PBEsol run on β-Si3N4(0001) with NH2 and NH coverages of 6.0 and 6.0 nm⁻², band of the symmetric C-H stretch of CH3 bonded to N (one mode per cell) at the reacting site after the step N-H* + SiMe2(NMe2)2 → N-SiMe(NMe2)2* + CH4, 1.5 nm² surface cell (remark: not checked against measurements; the product may have lower forms; rough, from few k-points) finished: IR band intensity per simulation cell (sum over both field directions parallel to the surface) = 50 km/mol
rev-vdW-DF2 run on the reaction MoH(Cp)* → Mo(Cp)* + H* on Si-terminated Mo3Si(110) (remark: this method missed its lab check) finished: intrinsic activation energy of the surface step, from the adsorbed reactant = 0.38 eV
optB88-vdW//PBE0-D3(BJ) run on gas-phase reaction Al(N(CH3)2)F2 → AlF2 + N(CH3)2 (remark: not checked against measurements) finished: ΔH_rxn at 298 K = 360.6 kJ mol⁻¹
transition-state theory on optB88-vdW//r2SCAN+rVV10 run on clean (110) facet of Mo, MoCl5 adsorbed on a full inhibitor layer of tris(dimethylamino)(methyl)silane (bound by SiMe(NMe2)3 → SiC5H15N2* + C2H6N*; 1.3 per nm²), less one molecule per cell,, lateral cell area 1.54 nm², under 10 Pa of gas (remark: not checked against measurements; its electronic state is in doubt; with estimated vibrations) finished: log₁₀ of the equilibrium fractional surface coverage of the undissociated molecule at 400 °C, reactions excluded = 0.0